DFT results

V<sub>14</sub>Al (#136)
functional: r2SCAN meta-GGA
states at the Fermi level: 1.01 per eV per atom

ScRuCuIn (#47)
functional: r2SCAN meta-GGA
states at the Fermi level: 0.53 per eV per atom

LaMgPd<sub>4</sub>Al<sub>2</sub> (#166)
functional: r2SCAN meta-GGA
states at the Fermi level: 0.44 per eV per atom

Nb5Ga2Sn (Fmmm)
functional: r2SCAN meta-GGA
states at the Fermi level: 0.67 per eV per atom

Fe2TaS3 (P21/m)
functional: r2SCAN+rVV10
states at the Fermi level: 0.22 per eV per atom

ScAu<sub>4</sub>Si<sub>2</sub> (#65)
functional: r2SCAN meta-GGA
states at the Fermi level: 0.30 per eV per atom

Sc<sub>4</sub>PdCu<sub>2</sub>Ag (#166)
functional: r2SCAN meta-GGA
states at the Fermi level: 0.68 per eV per atom

ZrPdCuAl (#186)
functional: r2SCAN meta-GGA
states at the Fermi level: 0.64 per eV per atom

La<sub>2</sub>Ga<sub>2</sub>Al<sub>5</sub> (#123)
functional: r2SCAN meta-GGA
states at the Fermi level: 0.27 per eV per atom

Hf<sub>3</sub>Zr<sub>3</sub>AuSb<sub>2</sub> (#189)
functional: r2SCAN meta-GGA
states at the Fermi level: 0.55 per eV per atom

La<sub>2</sub>Ag<sub>5</sub>Al<sub>3</sub> (#115)
functional: r2SCAN meta-GGA
states at the Fermi level: 0.61 per eV per atom

SrSn<sub>2</sub>Se<sub>4</sub> (#63)
functional: r2SCAN+rVV10
states at the Fermi level: 0.24 per eV per atom

Ti5Ga2Sn (I4/mcm)
functional: r2SCAN meta-GGA
states at the Fermi level: 0.66 per eV per atom

ReTc<sub>2</sub>Se<sub>4</sub> (#1)
functional: r2SCAN meta-GGA
states at the Fermi level: 0.20 per eV per atom

Ca<sub>6</sub>RhPd<sub>5</sub> (#65)
functional: r2SCAN meta-GGA
states at the Fermi level: 0.34 per eV per atom

Ca2NiC2 (C2/c)
functional: r2SCAN meta-GGA
states at the Fermi level: 0.48 per eV per atom